First-principles data

When a surface Rh atom (bonded to 9 Rh, and to Al of the adsorbate; level with the adsorbate-free surface's top heavy atom) beside reacted AlMe2Cl (split into CH3AlCl (on Rh) and CH3 (on Rh)) on adsorbate-free Rh (111) facet (surface concentration Γ = 1.01 nm⁻²) is calculated with PBEsol ΔSCF on r2SCAN+rVV10 geometries (remark: its lab check passed, but had no case like this; other products may be lower), the binding energy of the Rh 3d5/2 photoemission line (zero at the Fermi level, calibrated using one measured line) is 306.83 eV and the Rh 3d5/2 core-level shift with respect to the substrate line is -0.39 eV.